First-principles data

crystal	symmetry	method	remark	total magnetic moment per atom [Bohr magnetons per atom]
AgNbSe3	Pnma	r²SCAN+rVV10	-	0.00
TlAgAl2Si2O8	R3	r2SCAN	-	0.00
Rb₂Zn₅Sb₄	Cmcm	HSE06	-	0.00
Cs₄CdIn₂Si₂₀	P4₂/mmc	HSE06	-	0.00
BiTiTaO₆	Pna2₁	HSEsol	-	0.00
LaInSe₂	Amm2	r²SCAN+rVV10	-	0.00
NiGe5As4	I-4	HSE06	-	0.00
AuScS₂	R-3m	HSE06	-	0.00
(ClO₂)PF₆	C2/c	r²SCAN+rVV10	-	0.00
Zn₂ZrMo₄N₈	P2/c	r2SCAN	-	0.00
Zn₂SiTe₄	I-4	r2SCAN	-	0.00
Y3Ga3Cr2O12	Ia-3d	r²SCAN+U	the magnetic order is undecided	0.00
MgBe₄Te₄S	P3m1	r²SCAN+rVV10	-	0.00
YPd3S4	Pm-3n	r2SCAN	-	0.00
LiTlFe₄O₈	F-43m	r²SCAN+U	-	0.00
Ca4Nd2Sn2CO	P4/mmm	r2SCAN	4f moments left out	0.00
LaSbTe	Pnma	r²SCAN+rVV10	-	0.00
KCuSn₂Te₃	P6₃mc	HSEsol	-	0.00
NaCu₃TiSe₄	P-43m	HSE06	-	0.00
GaTeBr	Pnma	HSE06+D3	-	0.00
LiCa₇Y₂BiS₄F₁₆	Cmmm	r²SCAN+rVV10	-	0.00
Ba3PbTe4	Cmcm	r²SCAN+rVV10	-	0.00
Ni₃Ge₂	P-6m2	PBEsol	-	0.00
RaNiO₃	P4mm	r2SCAN	-	0.40
ThMn₂Fe₂P₁₂	C2/m	r2SCAN	-	0.12
KNaScInO4	P21/m	r2SCAN	-	0.00
RbNa2Bi	Fm-3m	r²SCAN+rVV10	-	0.00
BiIn₇Sb₂Te₆	C2	r2SCAN	-	0.00
ordered CsSn₀.₅Si₁.₅As₃	C2/c	r2SCAN	-	0.00
TlCu₂TaTe₄	Ama2	r²SCAN+rVV10	-	0.00
Ti₆AlC₄	Cmcm	r2SCAN	-	0.00
Li5NbO5	C2/m	r2SCAN	-	0.00